Within PET-OMat-S (machine-learned potential), FeZn₂Ga₆ (P-62m) is found to have a volume of 16.4 Å³/atom.

Ca2Mg3InZn8 (P-4m2) was studied in DFT (r2SCAN), where its volume equals 18.9 Å³/atom.

Within EAM (force field), FePtNi₃ (Cm) is found to have a volume of 11.7 Å³/atom.

Within DFT (r2SCAN), V₆Cr₃MoAl₂ (I4mm) is found to have a volume of 13.3 Å³/atom.

Within r2SCAN+rVV10, magnesium acetylide (P4₂/mnm) is found to have a volume of 12.6 Å³/atom.

Within DFT (PBEsol), Ti₅NbSb₂ (P-4m2) is found to have a volume of 17.2 Å³/atom.

VMo2 (I4/mmm) was studied in PET-OMat-S (machine-learned potential), where its volume equals 14.9 Å³/atom.

Within hybrid DFT (HSE06), Mg₄La₄Zn₃CdIn₄ (P-43m) (remark: doubtful: the cells may be in different spin or electronic states, so their differences needn't come from the stated change) is found to have a volume of 25.2 Å³/atom.